First-principles data

With r²SCAN, we obtain for a Zn atom (with a share of the trapped electrons; neighbours O at 1.97, 1.98 and 1.99 Å; nearest metal In at 2.58 Å; 1.99 Å from the defect) at an O vacancy (charge 0; the missing O was bonded to 1 In, 1 Ga and 1 Zn; nearest metals In at 1.7 Å, Zn at 2.0 Å, Ga at 2.1 Å, Zn at 2.8 Å and Ga at 3.1 Å) in amorphous InGaZnO4 (cooled at 3 K/ps) (remark: a learned potential made the glass; it may ionize in a larger cell) a gain of s electrons in the atom's sphere (relative to the same atom without the defect) of 0.06.